DFT results

With DFT-HSE06, we obtain for orthorhombic AlBNP (space group Pmm2, no. 25) (ε_biax = -2% in the (010) plane) (remark: doubtful) an energy relative to the unstrained structure of 7.275 meV/atom.
With DFT-r2SCAN, we obtain for Mg2Cd2ZnTe5 (space group R3m) (+3.38% shear strain between [0001] and [1-100]) an energy relative to the unstrained structure of 1.490 meV/atom and a shearing stress of 0.421 GPa.
With rigid-ion Morse (force field), we obtain for antifluorite Li2O (under biaxial strain of +2.4% in the (110) plane, other dimensions fixed) an energy relative to the unstrained structure of 7.944 meV/atom and an average in-plane stress (tensile positive) of 6.027 GPa.
Calculations on tetragonal calcium lead telluride (Ca4PbTe5) (space group I4/mmm, no. 139) (+3.6% shear, axes [100] and [001]) with DFT-PBEsol yield an energy relative to the unstrained structure of 2.075 meV/atom and a shearing stress of 0.582 GPa.